compound & method & remark & result \\
\hline
Pnma GdScO3(001) on Fm-3m RbCl(110) & r2SCAN+rVV10 with HSE06 band edges & 4f levels left out & valence band offset (film relative to the substrate) 1.79 eV; conduction band offset (film relative to the substrate) 1.78 eV \\
MgWO$_{4}$(110) [P2/c]/CaCrO$_{4}$(101) [I4$_{1}$/amd] stack & r2SCAN+rVV10 with HSE06 band edges & - & valence band offset (film relative to the substrate) 0.929 eV; conduction band offset (film relative to the substrate) 2.18 eV \\
Li(100) [Im$\bar{3}$m]/ZrRu(100) [Pm$\bar{3}$m], coincidence cell 3 & r2SCAN+rVV10 & - & work of separation 2.47 J/m2; closest atomic contact across the interface 2.63 Å; ΔΦ (film relative to the substrate) -1.03 eV \\
BaAgP(0001) [P6$_{3}$/mmc]/MoTe$_{2}$(0001) [P6$_{3}$/mmc] & r2SCAN+rVV10 & - & work of separation 0.465 J/m2; closest atomic contact across the interface 3.47 Å; interface dipole -2.43 eV \\
Pm-3m KMnF3(100) on F-43m GaAs(100) & r2SCAN+rVV10 & - & work of separation 0.828 J/m2; closest atomic contact across the interface 1.99 Å; interface dipole -0.468 eV \\
TaAs$_{2}$(10$\bar{1}$) [C2/m]/BaMg$_{2}$Bi$_{2}$(0001) [P$\bar{3}$m1] & r2SCAN+rVV10 & this method failed a lab check: work of separation & work of separation 0.700 J/m2 \\
HfB2 on InGaP2(001) & r2SCAN with HSE06 band edges & this method failed a lab check: a barrier's change between two contacts on one III–V crystal; this method failed a lab check: a barrier's change between two nitrides or other such compounds on Si or Ge & electron injection barrier 0.572 eV; hole injection barrier 1.16 eV \\
Ru(10$\bar{1}$0) [P6$_{3}$/mmc]/BaZnO$_{2}$(10$\bar{1}$0) [P3$_{1}$21] & r2SCAN+rVV10 & this method failed a lab check: work of separation & work of separation 2.18 J/m2 \\
MoSe2 on WSe2 & r2SCAN+rVV10 & - & E$_{bind}$ 17.4 meV Å⁻²; interlayer distance 3.54 Å; interface dipole 0.0273 eV \\
FePd(101) [P4/mmm]/GeO$_{2}$(101) [P4$_{2}$/mnm] & r2SCAN+rVV10 & this method failed a lab check: work of separation & work of separation 2.22 J/m2 \\
W$_{5}$Si$_{3}$(100) [I4/mcm]/SiC(100) [F$\bar{4}$3m] & r2SCAN+rVV10 & this method failed a lab check: work of separation & work of separation 3.70 J/m2 \\
Ca$_{4}$P$_{2}$O(001) [I4/mmm]/InP(110) [F$\bar{4}$3m] & r2SCAN+rVV10 & - & work of separation 0.701 J/m2; closest atomic contact across the interface 2.68 Å; interface dipole -1.66 eV \\
In$_{0.9375}$Ga$_{0.0625}$As–In$_{0.8125}$Al$_{0.1875}$As$_{0.3125}$P$_{0.6875}$ heterointerface, (001) orientation, at the in-plane lattice constant of InP & HSE06 with spin–orbit coupling & - & conduction band offset (second layer relative to the first layer) 0.568 eV; valence band offset (first layer relative to the second layer) 0.499 eV; calculated band gap E$_{g}$ of the first layer 0.346 eV; calculated band gap E$_{g}$ of the second layer 1.41 eV \\
Na(100) [Im$\bar{3}$m]/LiPd(10$\bar{1}$0) [P$\bar{6}$m2] & r2SCAN+rVV10 & - & closest atomic contact across the interface 2.66 Å \\
Co$_{2}$Si(100) [Pnma]/Y$_{3}$GaO$_{6}$(110) [Cmc2$_{1}$] & r2SCAN+rVV10 & this method failed a lab check: work of separation & work of separation 1.88 J/m2 \\
ZnTe/CdS on ZnTe(001) & HSE06 with spin–orbit coupling & - & conduction band offset (second layer relative to the first layer) -1.22 eV; valence band offset (first layer relative to the second layer) 1.14 eV; calculated band gap E$_{g}$ of the first layer 1.99 eV; calculated band gap E$_{g}$ of the second layer 1.91 eV \\